Simulation summary

With scalar-relativistic MP2, we obtain for an isolated Ga⁰–Ru⁰ atom pair (lowest-lying state found, unrestricted orbitals) (remark: unlike r2SCAN's) a net number of unpaired spins (1.8 Å apart) of 3 and a net number of unpaired spins (2 Å apart) of 3. With scalar-relativistic PBE0, we obtain for an isolated Sc⁰–Ti⁰ atom pair (lowest-lying state found, unrestricted orbitals) (remark: unlike r2SCAN's) a net number of unpaired spins (2 Å apart) of 1. Calculations on an isolated Sc⁰–Br⁰ atom pair (lowest-lying state found, unrestricted orbitals) with scalar-relativistic r2SCAN yield a net number of unpaired spins (1.2 Å apart) of 4, a net number of unpaired spins (1.3 Å apart) of 2, a net number of unpaired spins (1.4 Å apart) of 0.00, a net number of unpaired spins (1.5 Å apart) of 0.00, a net number of unpaired spins (1.6 Å apart) of 0.00 and a net number of unpaired spins (1.8 Å apart) of 0.00. With scalar-relativistic LDA, we obtain for an isolated pair of neutral F and La atoms (lowest electronic state found, spin-unrestricted) (remark: unlike r2SCAN's) a net number of unpaired spins (0.45 Å apart) of 2, a net number of unpaired spins (1 Å apart) of 0.00 and a net number of unpaired spins (1.1 Å apart) of 0.00. With scalar-relativistic ωB97M-V, we obtain for an isolated Sn⁰–W⁰ atom pair (lowest-lying state found, unrestricted orbitals) (remark: unlike r2SCAN's) a net number of unpaired spins (1.2 Å apart) of 0.00 and a net number of unpaired spins (1.6 Å apart) of 2. With scalar-relativistic r2SCAN, we obtain for an isolated pair of neutral He and Lu atoms (lowest electronic state found, spin-unrestricted) a net number of unpaired spins (2 Å apart) of 1, a net number of unpaired spins (2.2 Å apart) of 1, a net number of unpaired spins (2.4 Å apart) of 1, a net number of unpaired spins (2.6 Å apart) of 1, a net number of unpaired spins (2.8 Å apart) of 1 and a net number of unpaired spins (3 Å apart) of 1. With scalar-relativistic CCSD(T), we obtain for an isolated He⁰–V⁰ atom pair (lowest-lying state found, unrestricted orbitals) (remark: unlike r2SCAN's) a net number of unpaired spins (1.5 Å apart) of 3 and a net number of unpaired spins (2.4 Å apart) of 3. With scalar-relativistic ωB97M-V, we obtain for an isolated Ne⁰–Ga⁰ atom pair (lowest-lying state found, unrestricted orbitals) (remark: unlike r2SCAN's) a net number of unpaired spins (0.25 Å apart) of 1. With scalar-relativistic LDA, we obtain for an isolated pair of neutral Nb and Ru atoms (lowest electronic state found, spin-unrestricted) (remark: unlike r2SCAN's) a net number of unpaired spins (0.3 Å apart) of 1 and a net number of unpaired spins (0.5 Å apart) of 1. With scalar-relativistic CCSD(T), we obtain for an isolated P⁰–K⁰ atom pair (lowest-lying state found, unrestricted orbitals) (remark: less sure, as one determinant describes the pair poorly; unlike r2SCAN's) a net number of unpaired spins (0.15 Å apart) of 0.00 and a net number of unpaired spins (0.2 Å apart) of 0.00. Calculations on an isolated pair of neutral K and Ca atoms (lowest electronic state found, spin-unrestricted) with scalar-relativistic ωB97M-V (remark: unlike r2SCAN's) yield a net number of unpaired spins (0.25 Å apart) of 1. Calculations on an isolated P⁰–Rb⁰ atom pair (lowest-lying state found, unrestricted orbitals) with scalar-relativistic r2SCAN yield a net number of unpaired spins (1.1 Å apart) of 0.00, a net number of unpaired spins (1.2 Å apart) of 0.00, a net number of unpaired spins (1.3 Å apart) of 0.00, a net number of unpaired spins (1.4 Å apart) of 0.00, a net number of unpaired spins (1.5 Å apart) of 0.00 and a net number of unpaired spins (1.6 Å apart) of 0.00. With scalar-relativistic Hartree-Fock, we obtain for an isolated Be⁰–Ge⁰ atom pair (lowest-lying state found, unrestricted orbitals) (remark: unlike r2SCAN's) a net number of unpaired spins (1 Å apart) of 2, a net number of unpaired spins (1.4 Å apart) of 4, a net number of unpaired spins (1.5 Å apart) of 4, a net number of unpaired spins (1.6 Å apart) of 4 and a net number of unpaired spins (1.8 Å apart) of 4. With scalar-relativistic r2SCAN, we obtain for an isolated pair of neutral Cu and Hg atoms (lowest electronic state found, spin-unrestricted) a net number of unpaired spins (0.8 Å apart) of 1, a net number of unpaired spins (0.9 Å apart) of 1, a net number of unpaired spins (1 Å apart) of 3, a net number of unpaired spins (1.1 Å apart) of 1, a net number of unpaired spins (1.2 Å apart) of 1 and a net number of unpaired spins (1.3 Å apart) of 1. With scalar-relativistic r2SCAN, we obtain for an isolated pair of neutral Al and P atoms (lowest electronic state found, spin-unrestricted) (remark: spin-contaminated, so the true ground state's may differ) a net number of unpaired spins (0.125 Å apart) of 0.00, a net number of unpaired spins (0.3 Å apart) of 2 and a net number of unpaired spins (0.5 Å apart) of 0.00. With scalar-relativistic CCSD(T), we obtain for an isolated N⁰–Pd⁰ atom pair (lowest-lying state found, unrestricted orbitals) (remark: unlike r2SCAN's) a net number of unpaired spins (1.1 Å apart) of 1 and a net number of unpaired spins (1.2 Å apart) of 1.